Computed values

We ran r²SCAN on TbAuHg6 (space group Fm-3m) and found that its volume per atom is 23.6 Å³ per atom.